crystal	space group	system	method	remark	result
PtAgCu2	I4/mmm	Au substituting for Cu, 1 in 16	GGA-PBEsol	-	density of states N(E) averaged over approximately E$_{F}$ ± 0.4 eV 0.321 states/eV per atom
HfS$_{2}$Se$_{4}$Sn$_{2}$	C2/m, no. 12	-	rVV10	-	bulk modulus B 33 GPa
Al$_{2}$MoW	P4mm, no. 99	(110) facet, 9.1 Å thick	r²SCAN	-	mean NN distance 2.623 Å; height difference between the highest and lowest nuclei in the film 7.020 Å; closest atom–atom distance 2.542 Å
cubic strontium titanate	-	$\mathrm{Zr_{Sr}}$, doped with 12.5% zirconium	r²SCAN	doubtful: the moment doesn't fit the electron count, so bands are partly filled on this k-mesh	net spin magnetic moment per cell 0.667 μ_B; largest local magnetic moment (spin contribution) 0.390 μ_B
MgO$_{5}$Si$_{2}$	Cmcm, no. 63	(001) facet, 19.2 Å thick	HSE	-	computed band gap 5.29 eV
As$_{2}$Cl$_{9}$Cs$_{3}$	P$\bar{3}$m1, no. 164	$\mathrm{Ba_{Cs}}$ (site 2 of 2), 1 out of 6	r²SCAN	-	net spin magnetic moment per cell 1 μ_B; largest local magnetic moment (spin contribution) 0.402 μ_B
CuLaMgZn	F$\bar{4}$3m, no. 216	$\mathrm{Zn_{Mg}}^{0}$, 32 atoms/cell	r²SCAN+rVV10+SOC	-	density of states N(E) averaged over approximately E$_{F}$ ± 0.4 eV 0.515 states/eV per atom
Sr3NbAl2O9	P-3m1	neutral Sr-on-Al antisite, 45-atom cell, from the pure elements	LDA	doubtful: it includes the strain energy of another functional's geometry	E$_{f}$ 6.96 eV
BaPbTaNbO6	I4/mmm	-	MACE-MPA-0 (machine-learned potential)	-	bulk modulus B 166 GPa
CdS$_{2}$SeTeZn$_{3}$	Imm2, no. 44	-	GGA-PBEsol	-	average volume per atom 23.4 Å³/atom
Hf$_{2}$S$_{7}$SeZr$_{2}$	P3m1, no. 156	$\mathrm{Hf_{i}}^{0}$, 48 atoms/cell	HSE06+D3(BJ)	-	computed max. energy gap near E$_{F}$ 0.546 eV; computed E$_{gap}$ (HOMO-LUMO) 0.000 eV
Ni4AuAgIn6	P2/m	neutral Ni vacancy (site 2 of 4), 36-atom cell, from the pure elements	PET-OMat-S (machine-learned potential)	-	E$_{f}$ 0.69 eV
CoPd	-	film with its surfaces parallel to the (10$\bar{1}$0) planes, parent-cubic {211} orientation, thickness of about 9 Å, with replacement of the outermost palladium by iridium	GGA-PBEsol	-	mean NN distance 2.465 Å; vertical distance between the top and bottom atoms 8.153 Å; distance from a substituted site to the nearest host atom in the film 2.477 Å
AlCo$_{3}$Cu$_{4}$	P3m1, no. 156	$\mathrm{Pt_{Co}}$ (site 2 of 3), doped with 8.33% platinum	GGA-PBEsol	-	density of states N(E) averaged over approximately E$_{F}$ ± 0.4 eV 0.723 states/eV per atom; spin polarisation near the Fermi level -49.27 %; net spin magnetic moment per cell 18.46 μ_B; largest local magnetic moment (spin contribution) 1.681 μ_B
Zr4CoNi	I422	(100) surface, 6.3 Å film	r²SCAN	-	mean NN distance 2.538 Å; height difference between the highest and lowest nuclei in the film 4.957 Å; closest atom–atom distance 2.431 Å
delta-titanium nitride	-	-	LDA	-	density of states N(E) averaged over approximately E$_{F}$ ± 0.4 eV 0.388 states/eV per atom
NiO$_{10}$Se$_{2}$V$_{2}$	P$\bar{1}$, no. 2	$\mathrm{v_{Se}}^{0}$, 30 atoms/cell	HSE12s	-	computed max. energy gap near E$_{F}$ 1.432 eV; computed E$_{gap}$ (HOMO-LUMO) 1.432 eV; net spin magnetic moment per cell 2 μ_B; largest local magnetic moment (spin contribution) 1.632 μ_B
Au8AgZn5	I-4	-	LDA	-	density of states N(E) averaged over approximately E$_{F}$ ± 0.4 eV 0.277 states/eV per atom
Br$_{2}$S$_{2}$Zr	-	$\mathrm{S_{Br}}^{0}$ in a sheet, 30 atoms/cell	HSE	doubtful	E$_{vac}$ − E$_{VBM}$ 6.74 eV
SnGeSiO6	P312	neutral Li interstitial, 27-atom cell	LAK	-	computed max. energy gap near E$_{F}$ 3.369 eV; computed E$_{gap}$ (HOMO-LUMO) 0.000 eV
Ga$_{2}$S$_{2}$Se	C2/m, no. 12	-	HSE06+D3(BJ)	doubtful	computed band gap 0.24 eV
AgKPRb	Amm2, no. 38	$\mathrm{P_{Ag}}^{0}$, 32 atoms/cell	optPBE-vdW	-	computed max. energy gap near E$_{F}$ 0.675 eV; computed E$_{gap}$ (HOMO-LUMO) 0.675 eV
Hf$_{5}$Ir$_{3}$	P6$_{3}$/mcm, no. 193	$\mathrm{Au_{Ir}}$, doped with 8.33% gold	GGA-PBEsol	-	density of states N(E) averaged over approximately E$_{F}$ ± 0.4 eV 0.851 states/eV per atom
CuPd$_{2}$Sn	P4/mmm, no. 123	$\mathrm{Cu_{Sn}}^{0}$, 32-atom supercell, referenced to the pure elements	HSE	doubtful: it includes the strain energy of another functional's geometry	E$_{f}$ 0.59 eV